Computed values

* Si-substituted AlAs (F-43m, 1.56% Si occupancy on the Al site, 3.4×10²⁰ cm⁻³), neutral dopants in a periodic supercell, undoped r2SCAN lattice parameters, without SOC: LAK on r2SCAN geometries (remark: not checked against measurements) height of the Fermi level above the conduction band bottom for rigid-band doping of the pure crystal to the same free-electron density 0.198 eV, electronic density of states at E_F from the undoped band structure, rigidly filled with the same number of conduction electrons 2.8e+21 per eV per cm³